Crystal & System & Theory & Remark & Average initial-state O 1s BE shift vs. the same atoms in the defect-free cell [eV] \\
\hline
gallium zinc oxide (amorphous, 5 Ga per 1 Zn) & 12 O atoms (those within 4 Å of the defect) at interstitial H (charge -1; as H on metal; nearest metals Ga at 1.6 Å, Ga at 2.3 Å, Ga at 2.6 Å, Ga at 3.0 Å and Ga at 3.2 Å) & DFT-r2SCAN & not checked against measurements; a learned potential made the glass; usually not the lowest form at this charge; without the cell's charged background, about 0.2 eV higher per unit of positive charge & -0.16 \\
amorphous InGaZnO_x (In/Ga/Zn molar ratio 5/1/3) & 11 O atoms (those within 4 Å of the defect) at an O vacancy (charge +2; the missing O was bonded to 2 In and 2 Zn; nearest metals In at 2.1 Å, Zn at 2.4 Å, In at 2.5 Å, Zn at 2.7 Å and Zn at 2.9 Å) & DFT-r2SCAN & not checked against measurements; a learned potential made the glass; includes a lasting rearrangement of the glass; without the cell's charged background, about 0.2 eV higher per unit of positive charge & 0.13 \\
indium zinc oxide (amorphous, 1 In per 5 Zn) & 13 O atoms (those within 4 Å of the defect) at an O vacancy holding one H (charge +1; as H on metal; the missing O was bonded to 2 In and 1 Zn; nearest metals Zn at 2.0 Å, In at 2.1 Å, In at 2.5 Å, Zn at 2.8 Å and Zn at 3.2 Å) & DFT-r2SCAN & not checked against measurements; a learned potential made the glass; without the cell's charged background, about 0.2 eV higher per unit of positive charge & 0.16 \\
amorphous In-Ga-Zn oxide (In:Ga:Zn = 4:2:3) & 17 O atoms (those within 4 Å of the defect) at an O vacancy with one H 2.8 Å away (charge -1; as H on metal; the missing O was bonded to 3 In; the metals nearest to the vacant site are In at 1.9 Å, In at 2.0 Å, In at 2.5 Å, In at 3.1 Å and In at 3.2 Å) & DFT-r2SCAN & not checked against measurements; a learned potential made the glass; metals trap two of the electrons, and in HSE06 such forms are almost never as stable as charge +1; without the cell's charged background, about 0.2 eV higher per unit of positive charge & -0.09 \\
amorphous InGaZnO_x (In/Ga/Zn molar ratio 2/1/1) & 17 O atoms (those within 4 Å of the defect) at an O vacancy with one H 2.6 Å away (charge -1; as H on metal; the missing O was bonded to 3 In; the metals nearest to the vacant site are In at 1.7 Å, In at 1.8 Å, In at 2.3 Å, In at 3.1 Å and Ga at 3.4 Å) & DFT-r2SCAN & not checked against measurements; a learned potential made the glass; it may ionize in a larger cell; metals trap two of the electrons, and in HSE06 such forms are almost never as stable as charge +1; without the cell's charged background, about 0.2 eV higher per unit of positive charge & -0.11 \\
indium gallium oxide (amorphous, 1 In per 1 Ga) & 13 non-hydroxyl O atoms (those within 4 Å of the defect) at interstitial H (charge +1; as a hydroxyl; nearest metals In at 2.5 Å, Ga at 2.7 Å, In at 2.7 Å, In at 2.8 Å and Ga at 2.9 Å) & DFT-r2SCAN & not checked against measurements; a learned potential made the glass; without the cell's charged background, about 0.2 eV higher per unit of positive charge & 0.05 \\
amorphous InGaZnO_x (In/Ga/Zn molar ratio 2/3/1) & 11 non-hydroxyl O atoms (those within 4 Å of the defect) at interstitial H (charge -1; as a hydroxyl; nearest metals Ga at 2.4 Å, Ga at 2.5 Å, In at 2.6 Å, Ga at 2.8 Å and In at 3.2 Å) & DFT-r2SCAN & not checked against measurements; a learned potential made the glass; the structure isn't a minimum in HSE06; metals trap two of the electrons, and in HSE06 such forms are almost never as stable as charge +1; without the cell's charged background, about 0.2 eV higher per unit of positive charge & -0.06 \\
amorphous In-Ga-Zn oxide (In:Ga:Zn = 3:2:1) & 14 O atoms (those within 4 Å of the defect) at an O vacancy (charge 0; the missing O was bonded to 3 In; nearest metals In at 1.9 Å, In at 1.9 Å, In at 2.5 Å, In at 3.0 Å and Ga at 3.4 Å) & DFT-r2SCAN & not checked against measurements; a learned potential made the glass & 0.06 \\
melt-quenched amorphous InGaZnO$_{4}$ (quench rate 3 K/ps) & 10 non-hydroxyl O atoms (those within 4 Å of the defect) at interstitial H (charge -1; as a hydroxyl; nearest metals Ga at 2.4 Å, Ga at 2.4 Å, Zn at 2.6 Å, Ga at 3.2 Å and Ga at 3.3 Å) & DFT-r2SCAN & not checked against measurements; a learned potential made the glass; it may ionize in a larger cell; metals trap two of the electrons, and in HSE06 such forms are almost never as stable as charge +1; without the cell's charged background, about 0.2 eV higher per unit of positive charge & 0.07 \\